Cd3Hg3Se2S4 in Cm by Stillinger-Weber (force field) → frequency of the lowest Γ-point optical mode (negative values denote imaginary frequencies) 59.07 cm-1
tetragonal MgHgC4N4S4 in I-4, #82 by r²SCAN → ρ 2.663 g/cm3, average nearest-neighbor distance 1.465 Å, unit-cell parameter a 11.35 Å, Mg-site bond length averaged over the 4 nearest neighbours 2.029 Å
CaZrTi2O7 in C2 by HSE06+BSE → binding energy of the lowest zero-momentum exciton 1.109 eV, first bright exciton energy EX 4.478 eV, refractive index at λ = 589 nm from the Bethe–Salpeter equation 2.162
InPtAl5 in P4/mmm by HSE → computed band gap 0.00 eV
rhombohedral RbAsTe2 in R3m, #160 by DFT-LDA → V/N 31.5 Å³/atom
monoclinic La2HfZrO7 in Cm, #8 by GGA-PBEsol (remark: doubtful) → directionally averaged hole effective mass (harmonic mean) 1.674 mₑ
HgP2 in Pna21, +1.5% uniaxial strain along [001] by GGA-PBEsol (remark: without LO-TO splitting) → highest phonon wavenumber at q = 0 (without LO–TO splitting) 454 cm-1
hexagonal Ta2AlB in P63/mmc, #194 by r²SCAN → phonon resistivity ρph perpendicular to c at T = 300 K 11.77 μΩ cm, phonon contribution to the c-axis resistivity at 300 K 13.22 μΩ cm, λ 0.201, mean free path of electrons at 300 K 16.61 nm
tetragonal Ca2Zn3S4Se in I-4m2, #119 by PBE0 → computed direct gap Eg,dir 3.824 eV
chalcopyrite CuGaS2 in I-42d, #122 by r²SCAN → formation enthalpy -0.73 eV/atom
Zn2SnSiN4 in I-4, +2% biaxial strain in the (001) plane, other dimensions held by PBEsol+D3(BJ) → computed direct gap Eg,dir 1.403 eV
rhombohedral Ga2Al2BAs5 in R3m, #160, under biaxial strain of +1.5% in the (10-10) plane by r²SCAN → frequency of the lowest Γ-point optical mode (negative values denote imaginary frequencies) 48.04 cm-1